When Tl2PaSb2S6 (space group C2/m) is calculated with r2SCAN+rVV10, the Sb–S nearest-neighbor distance is 2.73 angstrom, the Pa–S nearest-neighbor distance is 2.74 angstrom and the Tl–S nearest-neighbor distance is 3.18 angstrom.

When Cu2Ti3Sb(PO4)6 (space group R3) is calculated with DFT-HSE06, the maximum absolute local magnetic moment on Ti (atomic-sphere integration) is 0.70 μ_B.

When La2Pd4GeSi3 (space group P-4m2) is calculated with DFT-r2SCAN, the CIELAB lightness is 75, the CIELAB red-green coordinate a* is 1, the b* value is 4 and the chroma in the CIE L*a*b* colour space is 4.

When RbCoMnCl6 (rubidium cobalt manganese chloride) (space group P1) is calculated with r2SCAN+U+rVV10 shifted to the HSE06 gap, the n∞ is 1.83, the optical dielectric constant is 3.34, the 589 nm refractive index is 2.07, the long-wavelength Δn is 0.237, the optical anisotropy Δn (589 nm) is 0.675 and the photon energy hν at the 1 per micron onset of direct absorption is 2.15 eV.

We ran DFT-r2SCAN on YRhPtSi2 (yttrium rhodium platinum silicide) (space group P4/nmm) and found that its imaginary part of the interband dielectric function at 3 eV is 11 and its imaginary part of the interband dielectric function at 5 eV is 8.0.

We ran DFT-r2SCAN on MnS (manganese sulfide) (space group Amm2) and found that its theoretical minimum vertical gap between the valence and conduction bands is 1.36 eV.

We ran DFT-r2SCAN on ε-Tm2S3 and found that its principal EFG component Vzz at the S site is -2.28 ×10²¹ V/m², its ηQ(S) is 0.19, its S NQCC (absolute value) is 3.82 MHz and its highest ν_NQR(S) is 1.92 MHz.

We ran r2SCAN+U on MgNiF5 (magnesium nickel fluoride) (space group P2_1/c) and found that its Ni–F nearest-neighbor distance is 1.76 angstrom and its Mg–F nearest-neighbor distance is 1.95 angstrom.

When EuF3 (europium fluoride) (space group P-3m1) is calculated with DFT-r2SCAN, the me* in the ab plane is 10 m_e and the electron m* (∥ c) is 5.7 m_e.

We ran DFT-r2SCAN on K3Y(BO3)2 (space group Pnnm) and found that its average K Bader charge is 0.84 e, its average Y Bader charge is 2.29 e, its average B Bader charge is 2.39 e and its average O Bader charge is -1.60 e.

We ran DFT-r2SCAN on MnCoAs2 (space group Pnnm) and found that its average Mn Bader charge is 0.86 e, its average Co Bader charge is 0.27 e and its average As Bader charge is -0.57 e.

When KAgZnSe2 (potassium silver zinc selenide) (space group Cmme) is calculated with r2SCAN+rVV10, the E_form is -0.8 eV/atom.

We ran DFT-r2SCAN on LaBeGe2 (space group Cmcm) and found that its Ge 4p PDOS per atom integrated over occupied states is 2.6 and its occupied Ge 4p band center relative to the Fermi level is -3.30 eV.

We ran DFT-r2SCAN on PdBe5 (space group F-43m) and found that its plasma energy is 3.30 eV, its root-mean-square Fermi velocity is 4.90 ×10⁵ m/s and its bulk resistivity × electron mean free path is 24.2 ×10⁻¹⁶ Ω m².

When Ba2SmCu3O7 (barium samarium copper oxide) (space group Pmmm) is calculated with DFT-r2SCAN, the C44 is 60.3 GPa, the C55 is 48.5 GPa and the C66 is 91.6 GPa.

We ran r2SCAN with spin–orbit coupling on TiPN3 (space group Amm2) and found that its valence-band spin-splitting energy is 0.00 meV and its energy separation of the spin-split conduction bands is 0.00 meV.

We ran DFT-r2SCAN on RbLiMgS2 (rubidium lithium magnesium sulfide) (space group I-4m2) and found that its Li–S nearest-neighbor distance is 2.45 angstrom, its Mg–S nearest-neighbor distance is 2.45 angstrom and its Rb–S nearest-neighbor distance is 3.60 angstrom.

We ran DFT-r2SCAN on Ba8PdPt4 (space group Cm) and found that its mean Ba Bader volume is 36.5 Å^3, its mean Pd Bader volume is 33.8 Å^3 and its mean Pt Bader volume is 43.2 Å^3.

We ran DFT-r2SCAN on Ti4Ru5Si (titanium ruthenium silicide) (space group P4/mmm) and found that its E_form is -0.8 eV/atom.

When Sr3Ag2Ga9 (space group Immm) is calculated with DFT-r2SCAN, the σ_abs/V for a small spherical nanoparticle in water at λ = 400–700 nm is 12 μm²/μm³ and the σ_abs/V for a small spherical nanoparticle in water at λ = 700–1350 nm is 4.4 μm²/μm³.

When AuCu3-type YTl3 (space group Pm-3m) is calculated with DFT-r2SCAN, the Y 4d PDOS per atom integrated over occupied states is 2.1, the occupied Y 4d band center relative to the Fermi level is -2.08 eV, the Tl 6s PDOS per atom integrated over occupied states is 1.4, the occupied Tl 6s band center relative to the Fermi level is -6.30 eV, the Tl 6p PDOS per atom integrated over occupied states is 1.8 and the occupied Tl 6p band center relative to the Fermi level is -2.87 eV.

We ran r2SCAN with spin–orbit coupling on Cs4As2S5 (space group Cm) and found that its valence-band spin-splitting energy is 3 meV and its energy separation of the spin-split conduction bands is 26 meV.

We ran DFT-r2SCAN on Ba3In(BO3)3 (space group R-3) and found that its B NQCC (absolute value) is 2.63 MHz and its highest ν_NQR(B) is 1.32 MHz.

When Na3Ho2ErS6 (sodium holmium erbium sulfide) (space group C2/m) is calculated with DFT-r2SCAN, the electron effective mass me* along the a direction is 0.48 m_e, the me*[010] is 0.48 m_e and the electron effective mass perpendicular to the ab plane is 0.72 m_e.